Computed values

β-ZrF4(100) with one added ZrF4 unit, ligand transfer F* + AlCl(CH3)2 → CH3* + AlFCl(CH3), which hands CH3 to the added Zr atom (originally bonded to 6 F), 1.54 nm² cell; r2SCAN+rVV10 (remark: a surface atom is also pulled from its site; the product has a lower form); zero-point correction to the reaction energy (from the separated reactants to the separated products): -0.02 eV
corundum (aluminum(III) oxide), selenium substituting for oxygen (Se_O), charge +1, spin 1/2, about C2 symmetry, nucleus: Al with 6 O at 1.85 to 2.04 Å, 4.74 Å from the atom with the most spin, mean of 2 alike; hybrid DFT (HSE06) (remark: this charge is never the stable one; the isotropic part lacks core polarization); isotropic ²⁷Al hyperfine coupling a: 4.78 MHz; axial ²⁷Al hyperfine coupling b (A∥ = a + 2b): 1.18 MHz
TiF4 on the Al-terminated (110) surface of Al3Ti precovered with 17.9 Ti/nm², 1.4 nm² cell; rev-vdW-DF2 (remark: the surface itself rearranges; the program warned about an electronic state; the layer rearranges into a lower form than its reference; it may split as it lands); work function change on adsorption: 0.12 eV; highest harmonic wavenumber of the adsorbate: 390 cm-1
Cu at the Ir(111)/N-terminated wurtzite AlN(000-1) coincidence interface, one solute atom per 0.77 nm², matched at 4:3 surface cells, rotated by 30°, AlN strained by 1% and 1%; RPBE (remark: the same calculation in r2SCAN missed its lab check; an idealized interface, with no sites tried inside the AlN; the fracture surfaces are metastable); Rice-Wang change in the work of separation per solute atom (negative if embrittling) (solute on the Ir fracture surface): -1.28 eV
amorphous form of Ga2O3, O atom (neighbours Ga at 1.86 Å (which has 4 O), Ga at 1.88 Å (3 O), Ga at 1.95 Å (5 O); 2.89 Å from the defect) at an O vacancy holding one H (charge 0; as H on metal; the missing O was bonded to 3 Ga; nearest metals Ga at 1.7 Å, Ga at 2.5 Å, Ga at 2.7 Å, Ga at 3.2 Å and Ga at 3.7 Å); HSE06 on r2SCAN geometries (remark: not checked against measurements; a learned potential made the glass; this form is never the stable one in HSE06); isotropic ¹⁷O hyperfine coupling: -80.2 MHz; principal ¹⁷O hyperfine value (smallest in size): -70.5 MHz; principal ¹⁷O hyperfine value (middle in size): -70.8 MHz; principal ¹⁷O hyperfine value (largest in size): -99.4 MHz
bare MgO(100), surface Mg atom (bonded to 5 O, and to F of the adsorbate; level with the adsorbate-free surface's top heavy atom; one of 2 alike) beside intact adsorbed BF3, coverage 0.71 per nm²; r2SCAN on r2SCAN+rVV10 geometries; Bader charge of Mg (ground state): 1.68 e; Bader charge of Mg (with the core hole, counting its charge): 2.30 e
O-site C with added H close to the a-SiO2/a-InGaZnO4 interface, 2.5 Å into the amorphous InGaZnO4 from interface 2; HISS (remark: one site in one model; a metastable level in HSE06; the glass itself may hold the carrier; the passivant doesn't stay bonded at the defect; includes a wider rearrangement of the stack; an unsure charge correction; the same calculation in HSE06 missed its lab check); transition level above valence band of amorphous InGaZnO4 (+7/+6): 3.17 eV
amorphous mixed oxide of indium, gallium and zinc in the atomic proportions 2:1:2, In atom (neighbours O at 2.06, 2.06, 2.19 and 2.22 Å; H at 1.85 and 2.37 Å; nearest metal In at 3.12 Å; 1.85 Å from the defect) at an O vacancy holding two H (charge 0; as two H on metals; the missing O was bonded to 1 In, 1 Ga and 1 Zn; nearest metals Ga at 1.7 Å, Zn at 2.1 Å, In at 2.2 Å, Zn at 3.4 Å and Ga at 3.5 Å); LAK ΔSCF on r2SCAN geometries (remark: not checked against measurements; a learned potential made the glass); core-level In 3d binding-energy shift (relative to its element's mean in the defect-free film): -0.09 eV
hydrogenated amorphous silicon carbide (SiC:H) with 42% H (modelled as Si40C44H60), reaction Si-Si + H2S → Si-SH + H-Si of one molecule with one Si-Si bond, mean over 3 typical bonds; PBE0-D3(BJ) on r2SCAN+rVV10 geometries (remark: the same calculation in r2SCAN+rVV10 missed its lab check on reaction energies; the glass is a bond-switching model; many such bonds gave no path); reaction energy (from the free gas and the empty glass, negative if favourable): 0.71 eV
gas-phase reaction Ru(C2H5)Cp(CO)2 + Si(O)(OSiH3)2 → Ru(OSi(OSiH3)2(CH2CH3))Cp(CO)2, second reactant: a molecular model of a silanone, which is an Si=O; surface modeled: silica; transition-state theory with Eckart tunneling on PW6B95-D3(BJ)//ωB97X-D3(BJ) (remark: not checked against measurements; overstated, as the saddle lies below the reactants); log10 of the rate constant in cm³ molecule⁻¹ s⁻¹ (100 °C, high-pressure limit): -16.5; log10 of the rate constant in cm³ molecule⁻¹ s⁻¹ (200 °C, high-pressure limit): -16.5; log10 of the rate constant in cm³ molecule⁻¹ s⁻¹ (300 °C, high-pressure limit): -16.5; log10 of the rate constant in cm³ molecule⁻¹ s⁻¹ (400 °C, high-pressure limit): -16.4
Cu substituting for Co at the coincidence interface of Si-terminated CoSi2(111) with N-terminated wurtzite AlN(000-1), one solute atom per 1.10 nm², matched at 9:13 surface cells, rotated by 13.9°, AlN strained by 0.7% and 0.7%; DFT (PBEsol) (remark: the same calculation in r2SCAN missed its lab check; an idealized interface, with no sites tried inside the AlN; the conductor would break within itself first; includes a transfer of charge that parted faces wouldn't have); Rice-Wang change in the work of separation per solute atom (negative if embrittling) (solute on the AlN fracture surface): 0.41 eV
copper dialuminide (CuAl2) (space group #140), random distribution of Rh on the Cu sublattice, 11.9 per 100 lattice sites, or 36% of the Cu sites; DFT (PBEsol); density: 4.91 g/cm³; volume change from the perfect crystal with as many sites (uncertain by 0.5 points or more): 2.3 %
amorphous mixed oxide of indium, gallium and zinc in the atomic proportions 5:1:6, O atom (neighbours Zn at 1.88 Å (which has 3 O), Zn at 2.01 Å (4 O), Zn at 2.02 Å (4 O), Zn at 2.10 Å (4 O); 2.3 Å from the defect) at an O vacancy with one H 4.0 Å away (charge 0; as H on metal; the missing O was bonded to 4 Zn; the metals nearest to the vacant site are Zn at 1.7 Å, Zn at 1.9 Å, Zn at 2.0 Å, In at 2.5 Å and Zn at 3.2 Å); LAK on r2SCAN geometries (remark: not checked against measurements; a learned potential made the glass; it may ionize in a larger cell; this form is never the stable one in HSE06); isotropic ¹⁷O hyperfine coupling: -33.4 MHz; principal ¹⁷O hyperfine value (smallest in size): -22.5 MHz; principal ¹⁷O hyperfine value (middle in size): -22.8 MHz; principal ¹⁷O hyperfine value (largest in size): -54.7 MHz
zircon (ZrSiO4), silicon–oxygen divacancy (V_Si–V_O), charge -1, spin 1/2, about C1 symmetry, nucleus: O with 2 Zr at 2.07 to 2.15 Å and 1 O at 2.23 Å, with the most spin; DD-PBE0 on HSE06 geometries (remark: this charge is never the stable one); isotropic ¹⁷O hyperfine coupling a: -58.9 MHz; axial ¹⁷O hyperfine coupling b (A∥ = a + 2b): -130 MHz; quadrupole coupling eQVzz/h of ¹⁷O: -14.9 MHz; net spin on the atom (in its Voronoi cell): 0.878 electrons
HCOOH* → COOH* + H* on Mo(110) precovered with 1.8 CH2CHCHCH2/nm², 1.12 nm² cell; harmonic transition-state theory on r2SCAN+rVV10//rev-vdW-DF2 (remark: the same calculation in rev-vdW-DF2 missed its lab check on clean surfaces' barriers; the layer has a lower arrangement that the search missed; the barrier may be too high, as the path starts above the reactants' lowest state); log10 of the forward rate constant in s⁻¹ (200 °C): 11.6; log10 of the forward rate constant in s⁻¹ (300 °C): 11.9; log10 of the forward rate constant in s⁻¹ (400 °C): 12.2; log10 of the backward rate constant in s⁻¹ (300 °C, per site at unit coverages): 3.5
atomic chlorine adsorbed on suspended monolayer 2H-WS2 subjected to 4% equibiaxial tension; r2SCAN+rVV10; most stable charge with Fermi level in mid gap: 0.00 e
O vacancy in the interfacial region between Al2O3 and the As-terminated In0.5Ga0.5As(001) substrate, 5.2 Å into the amorphous Al2O3 from interface 1, the upper As-terminated (001) face of In0.5Ga0.5As against Al2O3, at a site bonded to 3 Al; TASK (remark: one site in one model; a metastable level in HSE06; the same calculation in HSE06 missed its lab check); transition level above valence band of In0.5Ga0.5As (+1/0): 0.68 eV
m-zirconium(IV) oxide, magnesium substituting for zirconium (Mg_Zr), net spin 1 μB at charge -1 and 0 μB at charge -2; DFT (r2SCAN) (remark: one charge is never the lowest (negative U); such barriers missed their lab check, and real ones can be far lower); classical capture barrier from the configuration-coordinate curves (electron capture at charge -1): 1.47 eV
metal-ferroelectric-metal stack of (111)-oriented Pca2_1 Hf0.5Zr0.5O2 and Pt(111) electrodes at zero bias, 6 cation planes thick, ordered alloy, fcc Pt strained to fit the film, abrupt single-domain model, polarization counted from cubic fluorite, polarized from bottom to top, with one O vacancy just above cation plane 4 from the bottom (by its place in the cubic fluorite), on a site that is threefold in the bulk, one per 45 Å², neutral cell; PBEsol with a finer k-mesh on r2SCAN+rVV10 geometries (remark: not checked against measurements; an electrode reconstructed; includes a local reversal of the film's polarization; the defect may be spread over several sites; includes a change in the film far from the defect; includes a slide or shear of the stack; includes the electrode's rearranging); vacancy formation energy (relative to O2 at 0 K, uncorrected): 3.49 eV
the gas-phase ligand exchange Cu(acac)2 + SiCl4 → Cu(acac)Cl + SiCl3OC(CH3)(CHC(CH3)(O)), acac: acetylacetonate; ωB97M-V//ωB97X-D3(BJ) (remark: not checked against measurements); transition-state enthalpy at 298 K (relative to the separated reactants, doublet path, step 2 of 2): 16.7 kJ/mol
amorphous oxide of In and Zn in the atomic ratio 2:1, Zn atom (bonded to 4 O at 1.93 to 2.09 Å), defect-free, quenched sample 8; HSE06 on r2SCAN geometries (remark: such values missed their lab check; a learned potential made the glass); quadrupole coupling C_Q of ⁶⁷Zn: 35.9 MHz
rutile SnO2 (space group P42/mnm), vanadium (V, which isn't a vacancy) on Sn's site, charge 0, spin 1/2, about D2h symmetry, nucleus: V with 6 O at 1.95 to 1.97 Å, part of the defect and with the most spin; DD-PBE0 on HSE06 geometries (remark: not checked against measurements); quadrupole coupling eQVzz/h of ⁵¹V: -9.11 MHz
amorphous mixed oxide of indium, gallium and zinc in the atomic proportions 3:2:1, Ga atom (bonded to 4 O; 2.65 Å from the defect) at an O vacancy (charge +2; the missing O was bonded to 1 In, 2 Ga and 1 Zn; nearest metals In at 2.3 Å, Zn at 2.4 Å, Ga at 2.6 Å, Ga at 2.7 Å and Ga at 3.1 Å); HSE06 on r2SCAN geometries (remark: such values missed their lab check; a learned potential made the glass); quadrupole coupling C_Q of ⁷¹Ga: -22.4 MHz
amorphous La2Si2O7 network, reaction La-O + NH3 → La-NH2 + H-O of one molecule with one La-O bond, at one 2.36 Å bond picked for a low transition state, with the attacked La bonded to 7 O, and the leaving O to 3 La at angles of 109° and 110° to the bond; r2SCAN on r2SCAN+rVV10 geometries (remark: not checked against measurements; a learned potential made the glass; other bonds change too; the search is unsure in glasses with a metal); energy of the molecule beside the bond before it reacts (relative to the free gas and the empty glass): 0.30 eV
Ru(0001) (clean), band of the rock of CH2 bonded to C and two Ru (the 3rd highest in wavenumber of 3 such; one mode per cell) at the reacting site after the step Et* → CH2=CH2* + H* (earlier: Et is adsorbed alone), 1.0 nm² cell; DFT (PBEsol) (remark: such values missed their lab check in r2SCAN+rVV10; the product may have lower forms); harmonic wavenumber: 672 cm-1
amorphous Y2Si2O7 network, reaction Y-O + NH3 → Y-NH2 + H-O of one molecule with one Y-O bond, at one 2.39 Å bond picked for a low transition state, with the attacked Y bonded to 8 O, and the leaving O to 1 Si and 2 Y at angles of 92° and 112° to the bond; rev-vdW-DF2 on r2SCAN+rVV10 geometries (remark: the same calculation in r2SCAN+rVV10 missed its lab check on reaction energies; a learned potential made the glass; other bonds change too; the search is unsure in glasses with a metal); reaction energy (from the free gas and the empty glass, negative if favourable): 0.27 eV
amorphous oxide of In and Ga in the atomic ratio 2:1, In atom (bonded to 5 O; 3.76 Å from the defect) at an O vacancy holding one H (charge +1; as H on metal; the missing O was bonded to 2 In and 1 Ga; nearest metals Ga at 2.0 Å, In at 2.1 Å, In at 2.2 Å, In at 3.4 Å and In at 3.6 Å); LAK on r2SCAN geometries (remark: such values missed their lab check, which had only other elements; a learned potential made the glass; includes a lasting rearrangement of the glass); quadrupole coupling C_Q of ¹¹⁵In: -163 MHz
Ga7AlAs8 (space group #216), hafnium substituting for aluminum (Hf_Al), an ordered alloy; DD-RSH-CAM (remark: spin-orbit coupling matters here, and is left out; less sure for a partly filled d or f shell; this method missed its lab check); transition level above valence band (+1/0): 1.37 eV; transition level below conduction band (+1/0): 0.33 eV
amorphous oxide of In and Ga in the atomic ratio 1:2, Ga atom (bonded to 4 O; to 5 O without the defect; 2.40 Å from the defect) at an O vacancy (charge 0; the missing O was bonded to 1 In and 2 Ga; nearest metals Ga at 1.5 Å, In at 1.9 Å, Ga at 2.4 Å, In at 3.2 Å and Ga at 3.6 Å); LAK on r2SCAN geometries (remark: such values missed their lab check; a learned potential made the glass); quadrupole coupling C_Q of ⁷¹Ga: 20.1 MHz
first transition state in the aqueous cleavage of the Si-N bond of SiF2-NH in the ring SiF2NH(SiH2NH)3 (a cluster model of silicon nitride) by acid hydrolysis with H3O⁺, 3 further explicit waters, etchant at 1 mol/L, associative path; at this point: Si-O forms; ωB97M-V/SMD//B3LYP-D4; Si-N Wiberg bond order (bond to the leaving group): 0.62; intrinsic atomic orbital charge on the central Si: 1.99 e; intrinsic atomic orbital charge on the leaving N: -1.00 e
Cl loss from SiH2Cl2* to form SiH2Cl* and Cl* on the Si-terminated (112) facet of tetragonal-phase WSi2 already carrying 14.5 Si adatoms per nm², 1.24 nm² cell; harmonic transition-state theory on rev-vdW-DF2 (remark: this method missed its lab check on clean surfaces' barriers; the surface itself rearranges; the layer rearranges into a lower form than its reference; the search may have missed a lower arrangement of the layer); log10 of the backward rate constant in s⁻¹ (300 °C, per site at unit coverages): -3.6; log10 of the reaction probability per collision from the gas (300 °C): -3.8
4H-SiC (space group P63mc), Ga on Si's site next to O on C's site, 4H polytype, charge +1, on the Si site with 4 C at 1.89 to 1.90 Å and the C site with 4 Si at 1.88 to 1.90 Å; DFT (r2SCAN); Bader charge of Si (mean over 3 atoms 2.5 Å from the defect's centre): 2.81 e; Bader charge of C (mean over 3 atoms 2.5 Å from the defect's centre): -2.51 e; Bader charge of C (mean over 5 atoms 3.2 Å from the defect's centre): -2.76 e; Bader charge of C (mean over 3 atoms 3.9 Å from the defect's centre): -2.77 e; Bader charge of Si (mean over 3 atoms 3.9 Å from the defect's centre): 2.78 e